CuNb2S4 (R3m) by r2SCAN meta-GGA -> formation energy from the elements -1.09 eV atom⁻¹